Co4Ni5Rh2 (P1) was studied in HSE06 hybrid DFT (remark: doubtful: it includes the strain energy of another functional's geometry), where its mixing energy relative to Rh6Ni5 and Co6Ni5 in the P-1 structure equals -36.14 meV/atom.